DFT results

According to DFT-r2SCAN, Y3AgAu2Cu3In3 (space group Imm2, orthorhombic) has a mean nearest-neighbour (NN) distance of gold for a coordination number of 8 of 2.938 angstrom.

According to DFT-PBEsol, Pd3PtAu2In6 (space group Immm, orthorhombic) has a mean nearest-neighbour (NN) distance of gold for a coordination number of 8 of 2.880 angstrom.

At the DFT-PBEsol level, Pd3Pt2AuIn6 (space group Immm, orthorhombic) shows a mean nearest-neighbour (NN) distance of gold for a coordination number of 8 of 2.884 angstrom.

At the DFT-r2SCAN level, Hf6W3Pd2Au (space group Cmmm, orthorhombic) shows a mean nearest-neighbour (NN) distance of gold for a coordination number of 8 of 2.928 angstrom.